DFT results

A sheet of Br6NaTa (C2/m) (layer number N = 1) was studied in HISS+SOC (remark: doubtful), where its conduction-band effective mass equals 1.48 m_e.

Within GGA-PBEsol, InAl3P3Sb (Cm) (remark: doubtful) is found to have a conduction-band effective mass of 0.33 m_e.

Ba2F6Ni (P-3m1) was studied in r²SCAN+rVV10 (remark: doubtful), where its conduction-band effective mass equals 4.96 m_e.

BaFeTeO6 (P312) was studied in r2SCAN meta-GGA (remark: doubtful), where its conduction-band effective mass equals 1.64 m_e.

Within r2SCAN meta-GGA, AgBa2O6Sb (I4/m) is found to have a conduction-band effective mass of 2.31 m_e.

Within MS-B86bl, S2SeTeW2 (Cm) (remark: doubtful) is found to have a conduction-band effective mass of 0.50 m_e.

Within r²SCAN+rVV10, YAl2InN4 (P2/m) (remark: doubtful) is found to have a conduction-band effective mass of 0.32 m_e.

Within AM05, BaCa3H4Mg4P4 (I4mm) is found to have a conduction-band effective mass of 0.38 m_e.

Within r²SCAN+D3(BJ), Ag2S4SnTi (Pmn2_1) (remark: doubtful) is found to have a conduction-band effective mass of 1.26 m_e.

O8P2Zn3 (P-1) was studied in r²SCAN+D3(BJ), where its conduction-band effective mass equals 0.43 m_e.

Within GGA-PBEsol, AsNSr2Zn (P2_1/m) is found to have a conduction-band effective mass of 0.64 m_e.

BrF3PdRb2 (Amm2) was studied in vdW-DF-C09 (remark: doubtful), where its conduction-band effective mass equals 1.49 m_e.